r²SCAN-D4//ωB97X-D3(BJ) gives the gas-phase dissociative ionization e⁻ + Hf(NMe2)3(NEtMe) → Hf(NMe2)2(NEtMe) + NMe2⁺ (rearranged) + 2 e⁻ (remark: not checked against measurements) a 0 K thermochemical threshold energy of 9.86 eV.
B2GP-PLYP-D3(BJ)//ωB97X-D3(BJ) gives the gas-phase dissociative ionization e⁻ + Mo(CO)5(SMe2) → Mo(CO)5⁺ + Me2S + 2 e⁻ (remark: not checked against measurements) a 0 K thermochemical threshold energy of 10.00 eV.
CCSD(T)//ωB97X-D3(BJ) predicts that dissociative electron capture by gaseous GeCl3(NSi2H6) to form the GeCl3⁻ anion and neutral NSi2H6 (remark: not checked against measurements) has a 0 K thermochemical threshold energy of 0.18 eV.
CCSD(T)//ωB97X-D3(BJ) gives the reaction AlH2(NiPr2)(g) + e⁻ → AlH(NiPr2)⁻(g) + H(g) (remark: not checked against measurements) a 0 K thermochemical threshold energy of 2.46 eV.
B2GP-PLYP-D3(BJ)//ωB97X-D3(BJ) predicts that the gas-phase dissociative ionization e⁻ + NbCl4(OSiMe3) → NbCl3(OSiMe3)⁺ + Cl + 2 e⁻ (remark: not checked against measurements) has a 0 K thermochemical threshold energy of 9.94 eV.
CCSD(T)//ωB97X-D3(BJ) gives e + Ru(CO)3(PH3) → CO + Ru(CO)2(PH3)+ + 2e (dissociative ionization, gas phase) (remark: not checked against measurements; some of this molecule's thresholds have a large triples correction) a 0 K thermochemical threshold energy of 8.69 eV.
CCSD(T)//ωB97X-D3(BJ) predicts that the dissociative attachment process e + C2F5CH=CH2 → H⁻ + CF3CF2CHCH in the gas phase (parent molecule: 3,3,4,4,4-pentafluoro-1-butene) (remark: not checked against measurements) has a 0 K thermochemical threshold energy of 4.07 eV.
ωB97M-V//ωB97X-D3(BJ) predicts that e + WCl5(NiPr2) → NiPr2 + WCl5+ + 2e (dissociative ionization, gas phase) (remark: not checked against measurements) has a 0 K thermochemical threshold energy of 10.51 eV.
B2GP-PLYP-D3(BJ)//ωB97X-D3(BJ) predicts that the gas-phase dissociative ionization e⁻ + Hf(NH2)2(NMe2)2 → Hf(NH2)2(NMe2) + NMe2⁺ (rearranged) + 2 e⁻ (remark: not checked against measurements) has a 0 K thermochemical threshold energy of 9.87 eV.
CCSD(T)//ωB97X-D3(BJ) gives ion-pair production in the gas phase (e + HfCl4(C2H4) → HfCl3(C2H4)⁺ + Cl⁻ + e) (remark: not checked against measurements) a 0 K thermochemical threshold energy of 7.74 eV.
PBE0-D3(BJ)//ωB97X-D3(BJ) predicts that the gas-phase ion-pair formation e⁻ + Cr(CO)5(CNMe) → Cr(CO)4(CNMe)⁻ + CO⁺ + e⁻ (CNMe: methyl isocyanide) (remark: not checked against measurements) has a 0 K thermochemical threshold energy of 14.16 eV.
ωB97M-V//ωB97X-D3(BJ) predicts that the gas-phase dissociative ionization e⁻ + Ti(NH2)(NMe2)2 → Ti(NH2)(NMe2) + NMe2⁺ (rearranged) + 2 e⁻ (remark: not checked against measurements; a structure keeps a stray imaginary mode) has a 0 K thermochemical threshold energy of 9.29 eV.
CCSD(T)//ωB97X-D3(BJ) gives the gas-phase dissociative ionization e⁻ + SnCl2(NHMe2) → SnCl(NHMe2)⁺ + Cl + 2 e⁻ (remark: not checked against measurements) a 0 K thermochemical threshold energy of 10.15 eV.
CCSD(T)//ωB97X-D3(BJ) predicts that the gas-phase dissociative electron attachment e⁻ + nacnac → CH3NC(CH3)CHC(CH3)NCH2⁻ + H (parent molecule: the neutral radical of the N,N'-dimethyl-2,4-pentanediiminato ligand) (remark: not checked against measurements) has a 0 K thermochemical threshold energy of 1.61 eV.
CCSD(T)//ωB97X-D3(BJ) gives the gas-phase dissociative electron attachment e⁻ + GaMe3(OMe2) → GaMe2(OMe2) + CH3⁻ (remark: not checked against measurements) a 0 K thermochemical threshold energy of 3.32 eV.
B2GP-PLYP-D3(BJ)//ωB97X-D3(BJ) predicts that the gas-phase dissociative electron attachment e⁻ + VO(OEt)3 → V(OEt)3⁻ + O (remark: not checked against measurements) has a 0 K thermochemical threshold energy of 6.29 eV.
B2GP-PLYP-D3(BJ)//ωB97X-D3(BJ) predicts that the gas-phase dissociative electron attachment e⁻ + TiEt4 → TiEt3⁻ (rearranged) + C2H5 (remark: not checked against measurements; a ground state's spin is unsure) has a 0 K thermochemical threshold energy of 2.33 eV.
r²SCAN-D4//ωB97X-D3(BJ) gives dissociative electron capture by gaseous BH2(NiPr2) to form the BH2⁻ anion and neutral NiPr2 (remark: not checked against measurements; a ground state's spin is unsure) a 0 K thermochemical threshold energy of 4.74 eV.
r²SCAN-D4//ωB97X-D3(BJ) gives the gas-phase dissociative electron attachment e⁻ + Sb(NHMe)3 → Sb(NHMe)2 + NHMe⁻ (remark: not checked against measurements) a 0 K thermochemical threshold energy of 2.13 eV.
ωB97M-V//ωB97X-D3(BJ) predicts that the gas-phase dissociative ionization e⁻ + In(NMe2)2 → In(NMe2) + NMe2⁺ (rearranged) + 2 e⁻ (remark: not checked against measurements) has a 0 K thermochemical threshold energy of 6.35 eV.
B2GP-PLYP-D3(BJ)//ωB97X-D3(BJ) gives the gas-phase dissociative electron attachment e⁻ + LaCp2H → LaCp2⁻ + H (remark: not checked against measurements; a ground state's spin is unsure) a 0 K thermochemical threshold energy of 2.38 eV.
PBE0-D3(BJ)//ωB97X-D3(BJ) gives the gas-phase dissociative ionization e⁻ + TeCl(OSiMe3) → Te(OSiMe3) + Cl⁺ + 2 e⁻ (remark: not checked against measurements) a 0 K thermochemical threshold energy of 15.71 eV.
ωB97M-V//ωB97X-D3(BJ) predicts that the gas-phase dissociative electron attachment e⁻ + WO2(NEt2)2 → WO2(NEt2) + NEt2⁻ (remark: not checked against measurements) has a 0 K thermochemical threshold energy of 3.16 eV.
r²SCAN-D4//ωB97X-D3(BJ) predicts that the gas-phase dissociative ionization e⁻ + Mg(SMe)2 → Mg(SMe) + SMe⁺ (rearranged) + 2 e⁻ (remark: not checked against measurements) has a 0 K thermochemical threshold energy of 11.02 eV.